Calculated properties

crystal, theory, remark, dissociation energy at 0 K [eV]
gas-phase dissociation HfCl3(OtBu)⁻ → HfCl2(OtBu) + Cl⁻, ωB97M-V//ωB97X-D3(BJ), not checked against measurements, 2.35
dissociation of BHFCl⁻ into BHF⁻ and Cl in the gas phase, ωB97M-V//ωB97X-D3(BJ), not checked against measurements; the ion is at best metastable, 4.67